- indium zinc oxide (amorphous, 1 In per 3 Zn), O atom (of those within 4 Å) whose 1s level changes most at an O vacancy (charge +2): r2SCAN with a full core hole (remark: such values missed their lab check; a learned potential made the glass; some sites include a lasting rearrangement of the glass) mean O K-edge absorption onset over the 3 sites bonded to 4 Zn (cross-section threshold 0.25 Mb, 1 eV broadening, calibrated to the measured ZnO peak) 531.43 eV, spectral center of mass of the oxygen K-edge XAS within 528–548 eV, after 1 eV broadening and alignment to the measured ZnO peak, mean over 16 sites 538.49 eV, O K-edge absorption centroid (528–548 eV, 1 eV broadening, calibrated to the measured ZnO peak, minimum over 16 sites) 538.00 eV, center of gravity of the O K-edge absorption spectrum between 528 and 548 eV (broadened by 1 eV, calibrated against the measured peak of ZnO, highest of 16 sites) 538.92 eV, dispersion (1 s.d.) of oxygen K-edge X-ray absorption centroids across 16 sites 0.26 eV, average centre of mass of the K-edge X-ray absorption spectra of the 4 oxygen atoms bound to 2 In and 2 Zn, taken between 528 and 548 eV with 1 eV broadening on an energy axis calibrated to the measured ZnO peak 538.28 eV
- gallium zinc oxide (amorphous, 1 Ga per 5 Zn), Zn atom (bonded to 3 O; to 4 O without the defect; 2.75 Å from the defect) at an O vacancy (charge +2; the missing O was bonded to 4 Zn; nearest metals Zn at 2.3 Å, Zn at 2.7 Å, Zn at 2.8 Å, Zn at 3.4 Å and Zn at 3.7 Å): LAK on r2SCAN geometries (remark: such values missed their lab check; a learned potential made the glass) zinc-67 quadrupolar coupling C_Q 56.4 MHz
- freestanding (110)-oriented rutile GeO2 (P42/mnm) film 4 cation layers thick, 1 adsorbed H2O per face in a 2×1 cell (36 Å²): LDA on r2SCAN+rVV10 geometries (remark: not checked against measurements; sensitive to the arrangement of H) magnitude of the vacuum-level step across the film 0.00 eV
- reaction TiF* + H* → Ti* + HF* on Si-terminated C54-TiSi2(111): RPBE//rev-vdW-DF2 (remark: this method puts whole depositions too far uphill) energy of reaction with all species adsorbed separately 2.07 eV
- anatase-type TiO2 with Ti-site co-doping by 1 Y and 1 V per 8 formula units, most stable of the configurations tested, unstressed, monoclinic Cm: r2SCAN+rVV10 (remark: not checked against measurements; functionals give different space groups) proportion of the valence band edge derived from oxygen states 0.94, proportion of the valence band edge derived from titanium states 0.05, vanadium character of the conduction-band-edge states 0.71, titanium character of the conduction-band-edge states 0.14, oxygen character of the conduction-band-edge states 0.09, yttrium character of the conduction-band-edge states 0.06
- amorphous 1:1:2 indium-gallium-zinc oxide, Zn atom (bonded to 4 O; 3.38 Å from the defect) at an O vacancy holding two H (charge 0; as two H on metals; the missing O was bonded to 1 In, 1 Ga and 2 Zn; nearest metals In at 1.9 Å, Zn at 2.4 Å, Zn at 2.4 Å, Ga at 2.7 Å and Zn at 3.4 Å): r2SCAN (remark: not checked against measurements; a learned potential made the glass; includes a lasting rearrangement of the glass; with the core hole its sign may differ) initial-state Zn 1s binding energy relative to the average for zinc in the defect-free film -0.04 eV, ΔEB(Zn 1s, initial state) with respect to the same site in the defect-free cell -0.04 eV
- 3C-SiC:Sb (F-43m, 0.926% of Si sites, [Sb] = 4.5×10²⁰ cm⁻³), non-SOC calculation, ordered array of neutral impurities, host at its undoped r2SCAN lattice constants: TASK on r2SCAN geometries (remark: not checked against measurements) electron Fermi energy referenced to the conduction band edge 0.322 eV
- pristine (111) facet of Cu, ordered monolayer of the amine C4H11N (R-NH2 → RNH2*, R = butyl), areal density 5.21 nm⁻², 2-molecule supercell: optB88-vdW on rev-vdW-DF2 geometries (remark: not checked against measurements; not every molecule is bonded to the surface) reaction energy per molecule relative to the uncoated surface and gas-phase molecules (negative = favorable) -1.01 eV